BEEF-vdW, on RPBE's structures gives the (11-21) InLaPt surface in P-62m an E_ads of OOH (BEEF-vdW) of 1.93 eV.